First-principles data

formula; space group; system; theory; result; lab value
orthorhombic InS; Pnnm; -; G₀W₀@r2SCAN; computed electronic energy gap E_g in the G0W0 approximation 1.67 eV; band gap 2.07 eV (β, orthorhombic, indirect)
brizziite (sodium antimonate); -; no spin; r2SCAN; "density 4.94 g/cm3; cohesive energy 4.22 eV per atom"; NaSbO3 (R-3): density 4.8 g/cm³ (powder, commercial grade, about 95% pure)
yttrium manganese oxide YMn7O12; Im-3; (110) facet; r2SCAN; surface energy γ 1.1 J/m2; -
Sb4Te3; R-3m; -; r2SCAN+rVV10; formation energy E_f of the most favorable swap defect between two different elements 0.26 eV; -